Calculated properties

| compound | space group | system | functional | remark | result | experiment |
|---|---|---|---|---|---|---|
| VWRh6 | P-6m2 | neutral Rh vacancy (site 1 of 2), 24-atom cell | DFT (r2SCAN) | - | density of states within about 0.4 eV of the Fermi energy 0.725 states/eV per atom | - |
| Ga2Al3As5 | C2 | neutral Al vacancy (site 1 of 2), 40-atom cell | DFT (PBEsol) | doubtful: the moment doesn't fit the electron count, so bands are partly filled on this k-mesh | cell spin magnetic moment 0.742 μ_B; maximum local spin moment 0.062 μ_B | - |
| PdGeBi(100) surface | C2/m | 17.5 Å film | r2SCAN+D3(BJ)+SOC | - | vacuum work function 4.20 eV | - |
| La6As3Bi2Sb | C2/m | - | SevenNet-l3i5 (machine-learned potential) | - | average volume per atom 33.1 Å^3/atom | - |
| Sr2ZnAsBi | Cmc21 | - | WC | doubtful: the gap is so narrow that the bands may be inverted | CBM effective mass 0.46 m_0 | - |
| L12 Ni3Ge | - | Ge-site Si, 1 in 8 | DFT (r2SCAN) | - | substitution energy -0.74 eV | - |
| TaNi4P2(001) surface | P42/mnm | 7.0 Å film | GAM | - | vacuum work function 4.59 eV | - |
| Co2Al5 | P63/mmc | Al-site Pd (next to 6 Al and 6 Co), 1 in 20 | BLYP | - | density of states within about 0.4 eV of the Fermi energy 0.383 states/eV per atom | - |
| MnFe4B2P | Fmmm | P-site Se, 1 in 4 | hybrid DFT (HSE06) | doubtful: it includes the strain energy of another functional's geometry | substitution energy 1.86 eV | - |
| BaInTeO6 | P312 | - | DFT (r2SCAN) | - | density of states within about 0.4 eV of the Fermi energy 0.714 states/eV per atom | - |
| Nb4O5 | P42/nmc | Fe substituting for Nb, 1 in 16 | r2SCAN+rVV10 | - | spin polarisation near the Fermi level 1.69 %; cell spin magnetic moment 1.186 μ_B; maximum local spin moment 3.260 μ_B | - |
| Cs2SnBrCl3I2 | Fmm2 | - | DFT (r2SCAN) | - | average volume per atom 37.7 Å^3/atom | - |
| Ga3NP2 | I-4m2 | (100) surface, 7.3 Å film | PBEsol+D3 | doubtful: it includes the strain energy of another functional's geometry | surface energy σ 1.07 J/m^2 | - |
| Ta2NbWRu2(100) surface | Cmmm | 8.9 Å film | HISS | - | density of states within about 0.2 eV of the Fermi energy 0.573 states/eV per atom | - |
| La2Au4GaSi3 | P-4m2 | Si-site Pb (4-fold site), 1 in 12 | DFT (r2SCAN) | - | a 4.387 angstrom; lattice constant c 10.55 angstrom; average nearest-neighbor distance at the 4-coordinate dopant site 2.821 angstrom; relative variation of the volume per atom 1.946 % | - |
| Mg5PdAl | P4/mmm | neutral Pd-on-Al antisite, 56-atom cell, from the pure elements | hybrid DFT (HSE06) | doubtful: it includes the strain energy of another functional's geometry | formation enthalpy -1.57 eV | - |
| TiAgAl2(110) surface | P4mm | 6.3 Å film | DFT (r2SCAN) | - | density of states within about 0.2 eV of the Fermi energy 0.612 states/eV per atom | - |
| orthorhombic perovskite calcium zirconate | - | - | hybrid DFT (HSE06) | - | strong-absorption edge at α = 10 × 10⁴ cm⁻¹ 5.997 eV; reflectance at 589 nm 11.21 %; real part of the complex refractive index at 589 nm 2.007; extinction coefficient k at 589 nm 0.000; real part of the complex refractive index at 193 nm 2.812; extinction coefficient k at 193 nm 0.425 | refractive index = 2.06 (orthorhombic perovskite, at 589 nm, greatest principal value) |
| SnPtS2Se2 | C2/m | - | rSCAN | doubtful: it includes the strain energy of another functional's geometry | formation energy per atom -0.46 eV/atom | - |
| TaVO5 | Pmc21 | neutral O vacancy (site 2 of 5), 28-atom cell | hybrid DFT (HSE06) | - | calculated widest gap in the density of states around E_F 1.238 eV; calculated energy separation between the highest filled and lowest empty states 0.000 eV; cell spin magnetic moment 2 μ_B; maximum local spin moment 0.435 μ_B | - |
| LaAgSeTe(11-20) surface | R-3m | 4.7 Å film | HISS | doubtful: it includes the strain energy of another functional's geometry | surface energy σ 0.37 J/m^2 | - |
| Mg3Au2Zn4 | C2/m | - | r2SCAN+SOC | - | calculated E_gap 0.00 eV | - |
| GaSb (gallium antimonide) | I-4m2 | - | vdW-DF3-opt2 | doubtful: it includes the strain energy of another functional's geometry | formation energy per atom 0.02 eV/atom | GaSb (F-43m): formation enthalpy = -41.86 kJ/mol (298 K) |
| cubic ceria | - | - | RS-DDH | - | calculated widest gap in the density of states around E_F 3.504 eV; calculated energy separation between the highest filled and lowest empty states 3.504 eV | band gap = 3.19 eV |
| PdPt3Se8 | R-3 | - | SCAN | - | density of states within about 0.4 eV of the Fermi energy 0.601 states/eV per atom | - |
| RuCoNi2Si8 | Fmmm | Ni-site Zn, 1 in 4 | DFT (r2SCAN) | - | a 7.786 angstrom; unit-cell edge length b 7.802 angstrom; lattice constant c 10.76 angstrom; average nearest-neighbor distance at the 8-coordinate dopant site 2.476 angstrom; relative variation of the volume per atom 2.513 % | - |
| Ga2TeSe4 | C2/m | - | r2SCAN+D4 | - | average volume per atom 26.5 Å^3/atom | - |
| BiSb3S3Te3 | - | Bi-site Sn in a sheet, 1 in 4 | DFT (PBEsol) | - | vacuum work function 4.99 eV | - |
| BaYLiSe3 | P21/m | - | DFT (PBEsol) | - | calculated E_gap 1.26 eV | - |
| CsLiSe | P21/m | - | hybrid DFT (HSE06) | - | average volume per atom 39.3 Å^3/atom | - |
| PtAgCu6 | P4/mmm | neutral Ag vacancy, 32-atom cell, from the pure elements | r2SCAN+SOC | - | formation enthalpy 1.36 eV | - |
| HfNAt | Pmmn | freestanding sheet, 2 layers | rev-vdW-DF2 | - | calculated smallest direct gap 1.109 eV | - |